Fe2Co3Pt3 [P4mm] | MS2 | DOS within ~0.2 eV of E_F 0.680 states/eV per atom | spin polarization ratio near the Fermi energy -43.64 % | largest on-site spin moment 3.069 Bohr magnetons